Simulation summary

| formula | symmetry | theory | bulk modulus [GPa] |
|---|---|---|---|
| Mn5Al | No. 12 | DFT-r2SCAN | 74 |